Mg2Pb2Zn3S7 (Cm), on the lattice of Mg2Cd2Zn3S7 by r²SCAN -> m_e* 0.99 m0
Cs2NiF5 (P4/mmm) by r²SCAN (remark: doubtful) -> m_h* (harmonic average over directions) 1.546 m0
Ti3Cu2In3 (P-62m) by r²SCAN -> density of states within about 0.2 eV of the Fermi energy 0.590 states/eV per atom, spin polarization ratio near the Fermi energy -59.81 %, largest atomic spin magnetic moment 0.261 Bohr magnetons
PrSCl (P4/nmm) by LC-ωPBE -> theoretical band gap E_g 6.50 eV